Simulation summary

Q: What does TPSS give for Hf2Sn2S5O3 (No. 8) (remark: doubtful: it includes the strain energy of another functional's geometry)?
A: The alloy formation enthalpy from the P-421m parent compounds HfSnO4 and HfSnS4 is 92.17 meV atom⁻¹.